| Compound | System | Functional | Remark | Result |
|---|---|---|---|---|
| gaseous Fe(CO)3(SMe2) | name: tricarbonyl(dimethyl sulfide)iron | ωB97M-V//ωB97X-D3(BJ) | not checked against measurements | anion VDE 1.62 eV |
| gaseous SiFCl3 | name: trichlorofluorosilane | ωB97M-V//ωB97X-D3(BJ) | not checked against measurements | anion VDE 2.75 eV |
| gaseous SiHF2Cl | name: chlorodifluorosilane | ωB97M-V//ωB97X-D3(BJ) | not checked against measurements; the ion is at best metastable | anion VDE 2.31 eV |
| gaseous MoH2Cl4 | name: tetrachlorodihydridomolybdenum | PBE0-D3(BJ)//ωB97X-D3(BJ) | not checked against measurements | vertical detachment energy (VDE) of the structurally rearranged anion 3.10 eV |
| gaseous RhCl(NH2) | name: amidochlororhodium | CCSD(T)//ωB97X-D3(BJ) | not checked against measurements | anion VDE 2.53 eV |
| gaseous Ti(NEt2) | name: (diethylamido)titanium | CCSD(T)//ωB97X-D3(BJ) | not checked against measurements | anion VDE 0.91 eV |
| gaseous Fe(CO) | name: carbonyliron | ωB97M-V//ωB97X-D3(BJ) | not checked against measurements; spin-contaminated | anion VDE 0.83 eV |
| gaseous Mo(NtBu)2 | name: bis(tert-butylimido)molybdenum | PBE0-D3(BJ)//ωB97X-D3(BJ) | not checked against measurements | anion VDE 1.75 eV |
| gaseous GeMe3I | name: iodotrimethylgermane | CCSD(T)//ωB97X-D3(BJ) | not checked against measurements; probably a little low, as the bonds to iodine come out too short | vertical electron detachment energy of the weakly bound anionic fragment complex 3.36 eV |
| gaseous CrOCl3 | name: trichlorooxochromium | CCSD(T)//ωB97X-D3(BJ) | not checked against measurements; a large triples correction; spin-contaminated | anion VDE 4.66 eV |
| gaseous Mo(NtBu)(OH)2 | name: (tert-butylimido)dihydroxomolybdenum | PBE0-D3(BJ)//ωB97X-D3(BJ) | not checked against measurements | anion VDE 0.95 eV |
| gaseous PH(NH2) | name: amidohydridophosphorus | PBE0-D3(BJ)//ωB97X-D3(BJ) | not checked against measurements | anion VDE 0.88 eV |
| gaseous C2N2 | name: cyanogen | B2GP-PLYP-D3(BJ)//ωB97X-D3(BJ) | not checked against measurements | anion VDE 0.53 eV |
| gaseous AlCl3(NHMe2) | name: trichloro(dimethylamine)aluminium | ωB97M-V//ωB97X-D3(BJ) | not checked against measurements; the ion is at best metastable | anion VDE 1.48 eV |
| gaseous Fe(CO)4(PH3) | name: tetracarbonyl(phosphine)iron | PBE0-D3(BJ)//ωB97X-D3(BJ) | not checked against measurements | vertical electron detachment energy of the weakly bound anionic fragment complex 2.95 eV |
| gaseous NiH2 | name: nickel dihydride | ωB97M-V//ωB97X-D3(BJ) | not checked against measurements | anion VDE 1.83 eV |